[PBEsol+SOC] C15 Ru₂Pu: computed band gap E_g = 0.00 eV; vs experimental value: band gap 0 eV (MgCu2 type, metallic, no gap)
[MACE-MPA-0 (machine-learned potential)] SnLa₂SrO₆ (R3), biaxially strained by +2% in the (0001) plane, cell otherwise fixed: strain energy per atom = 11.04 meV/atom, direction-averaged in-plane stress σ_ip (positive for tension) = 5.178 GPa
[HSE06+D3(BJ)] HgI (Pm3̄m), at p = 0.5 GPa: electronic DOS in a window of about ±0.2 eV centered on the Fermi energy = 0.278 states/eV per atom, mean Fermi speed = 10.28 10⁵ m/s
[DFT-PBEsol] Fe₂HfB₂ (I4/mmm), biaxial ε_∥ = +1.5%, (001) plane: lattice constant a = 3.421 Å, unit-cell parameter c = 8.779 Å, crystal density = 10.08 g/cm3, mean nearest-neighbour distance = 2.113 Å, shortest Hf–neighbor distance in the first coordination shell = 2.591 Å, maximum first-shell bond length around hafnium = 2.783 Å